Computed values

| formula | space group | system | method | theoretical E$_{gap}$ [eV] |
|---|---|---|---|---|
| trigonal ordered CdSe$_{0.5}$Te$_{0.5}$ | P3m1, No. 156 | - | r²SCAN | 0.65 |
| KSrBiI6 | P312 | on the lattice of KCaBiI6 | r2SCAN+SOC | 2.08 |
| trigonal IrLiRb$_2$I$_6$ | P$\bar{3}$m1, No. 164 | at 1 GPa | HSE | 2.55 |
| tetragonal PbZrY | P4/nmm, No. 129 | - | GGA-PBEsol | 0.00 |